Calculated properties

compound, space group, case, method, remark, result
Ca5Al2Sb6, Pbam, self-trapped electron, r²SCAN+rVV10, no self-trapped carrier was found, trapping energy 0.00 eV
wurtzite aluminium nitride, -, O substituting for N next to Ga substituting for Al (ON–GaAl), r2SCAN, -, metastable E(+1/0) - E_VBM 4.09 eV; metastable E(0/−1) - E_VBM 3.87 eV
tetragonal CuHg2AlSe4 (102), "I-4, #82", "outermost layer Se, subsurface CuHg2AlSe2, from the bulk band edges", HSE06, -, ionization energy 5.77 eV
SnSTe (Te fraction 0.25), "Pnma, #62", disordered solid solution, HSE06, -, calculated band gap 1.20 eV
orthorhombic Mn3Co3Ga2 (001), "Pmmm, #47", "outermost layer MnCo, subsurface MnGa", r2SCAN, -, work function Φ 4.47 eV
wurtzite zinc monoxide, -, S substituting for O next to Mg substituting for Zn (SO–MgZn), HSE06, -, binding energy of the complex for Mg_Zn⁰ + S_O⁰ ⇌ (Mg_Zn-S_O)⁰ (energy cost of separating the pair) -0.31 eV
cubic Nb3Al2N (111), "P4132, #213", "outermost layer Al, subsurface Nb3N", r2SCAN, -, work function Φ 3.90 eV
HgGeTe, P3m1, "(10-10) surface, ending in Te over Ge", r²SCAN+rVV10, -, work function Φ 5.04 eV
monoclinic Cu2ZnSiTe3S, "Cm, #8", Al substituting for Zn (AlZn), DD-RSH-CAM, -, E(+1/0) - E_VBM 1.27 eV; E_CBM - E(+1/0) 0.02 eV
tetragonal DyZn12 (101), "I4/mmm, #139", "outermost layer half a layer of Zn, subsurface Zn and 4 Zn and, on the other side, outermost layer half a layer of Zn, subsurface DyZn4", r2SCAN, -, avg. surface energy γs 1.11 J/m2; mean direction-averaged surface stress (tensile positive) 0.8 N/m
triclinic Hf3TiO8, "P-1, #2", "interstitial Ti (Ti_i), in the growth that favours it most", r²SCAN with HSE06 band edges, further charges may be stable, defect formation energy of the +4 charge state for EF at the valence band edge -9.44 eV; defect formation energy of the +3 charge state for EF at the valence band edge -7.41 eV; defect formation energy of the +2 charge state for EF at the valence band edge -4.42 eV
orthorhombic Ga2GeO4 (010), "Ama2, #40", "outermost layer half a layer of O, subsurface Ge", r2SCAN, -, surface energy σ 0.81 J/m2